| compound | case | functional | remark | core-level O 1s binding-energy shift (relative to O bonded to C and Al in gaseous AlMe2(OiPr), after adding the adsorbate-free surface's work function) [eV] | initial-state part of the O 1s shift (relative to O bonded to C and Al in gaseous AlMe2(OiPr), after adding the adsorbate-free surface's work function) [eV] | final-state (screening) part of the O 1s shift (relative to O bonded to C and Al in gaseous AlMe2(OiPr), after adding the adsorbate-free surface's work function) [eV] |
|---|---|---|---|---|---|---|
| Mo(110) with one threefold-site O atom per two top-layer Mo atoms (2×1 periodicity) | O atom (bonded to C and Al, and to 2 Mo of the surface) of intact adsorbed AlMe2(OiPr), adsorbed at a surface density of 0.89 × 10¹⁴ per cm² | r2SCAN ΔSCF on r2SCAN+rVV10 geometries | not checked against measurements; at best metastable, as a reacted form is lower | 0.00 | 2.76 | -2.76 |